Formula & Space group & System & Theory & Remark & Result \\
\hline
R$\bar{3}$m Bi$_2$Te$_2$Se(0001)/Pnnm Bi$_2$O$_2$S(110) & - & - & r²SCAN+rVV10 with HSE06 band edges & this method missed its lab check & valence band lineup (Bi$_2$Te$_2$Se measured from Bi$_2$O$_2$S) -0.26 eV; conduction band lineup (Bi$_2$Te$_2$Se measured from Bi$_2$O$_2$S) -1.24 eV \\
vertical BiITe/In2Se3-oct heterostructure of monolayers & - & - & r²SCAN+rVV10 with HSE06 band edges & - & conduction band lineup (BiITe measured from In$_2$Se$_3$-oct) 0.528 eV \\
VCrFe2 & Cmm2 & - & r²SCAN + SOC & - & magneto-crystalline anisotropy energy density K$_{MCA}$ 0.38 MJ/m³; MAE 0.055 meV per magnetic atom \\
La$_2$Ir & No. 164 & 193Ir Mössbauer resonance & r²SCAN+rVV10 & - & nuclear quadrupole splitting of Ir -0.33 mm/s; electric field gradient V$_{zz}$ at Ir -2.16 ×10²¹ V/m²; asymmetry parameter of the electric field gradient at Ir 0.00 \\
amorphous O$_{66.67}$Hf$_{33.33}$ & - & Pd incorporated on the Hf site, mean over sites & HSE06 & this method failed its lab check; a learned potential made the glass & U_eff (q = -2) 1.55 eV; U_eff (q = -3) 0.33 eV \\
RbZn$_2$(HPO$_4$)(PO$_4$) & No. 2 & H self-interstitial, in the growth that favours it most & r²SCAN with HSE06 band edges & - & formation energy at the VBM for charge state -1 5.40 eV \\
BaTeS$_3$ & No. 62 & - & r²SCAN + SOC & - & intrinsic electrical conductivity divided by the relaxation time at 900 K 2.3e-05 ×10¹⁸ per Ω m s \\
FeSi-type RuSi & - & - & r2SCAN & - & Ru root mean square displacement (1D RMSD) at 298 K 0.053 Å; Si root mean square displacement (1D RMSD) at 298 K 0.065 Å \\